Simulation summary

At the HSE06-D3(BJ) level, the band of the O-H stretch of hydrogen-bonded OH bonded to Hf and Si (one mode per cell) at the reacting site before the step O-HfCl3* + H2Se → O-HfCl2(SeH)* + HCl (earlier: HfCl4 binds at O-H and loses Cl as HCl) on α-cristobalite SiO2(101) with 4.9 single silanols per nm² (1.6 nm² cell) shows a d<sub>avg</sub> of the bonds involved in the stretching mode of 0.971 Å. According to r2SCAN+rVV10, the band of the C-C stretch of CH bonded to two C and Ru (the highest in wavenumber of 5 such; 2 modes per cell) at the reacting site after the step RuCp2 → Ru(C5H5)* + C5H5* on adsorbate-free Ru(0001) (1.0 nm² surface cell) (remark: the product may have lower forms) has a d<sub>avg</sub> of the bonds involved in the stretching mode of 1.425 Å and a Cartesian harmonic force constant k coupling the two atoms along their bond of 27.9 eV/Å². At the r2SCAN+rVV10 level, the band of the symmetric N-H stretch of weakly hydrogen-bonded NH2 bonded to Hf and Si (one mode per cell) at the reacting site before the step N-HfCl2(NH2)* + NH3 → N-HfCl(NH2)2* + HCl (earlier: HfCl4 binds at N-H and loses Cl as HCl, then NH3 replaces the grafted group's Cl with NH2, releasing HCl) on (0001) surface of β-Si<sub>3</sub>N<sub>4</sub> bearing 6.0 NH<sub>2</sub> and 6.0 NH per square nanometer (1.5 nm² surface cell) shows a d<sub>avg</sub> of the bonds involved in the stretching mode of 1.013 Å, a Cartesian harmonic force constant k coupling the two atoms along their bond of 41.3 eV/Å² and a H···N hydrogen-bond length of 2.37 Å. At the r2SCAN+rVV10 level, the band of the C-H stretch of CH3 bonded to N (the lower in wavenumber of 2 such; 4 modes per cell) at the reacting site after the step SiMe2(NMe2)2 → SiMe2(NMe2)* + NMe2* on bare α-Al2O3(0001) (1.4 nm² cell) (remark: other bonds also changed, which the equation doesn't show; the product may have lower forms) shows a d<sub>avg</sub> of the bonds involved in the stretching mode of 1.107 Å and a Cartesian harmonic force constant k coupling the two atoms along their bond of 25.7 eV/Å².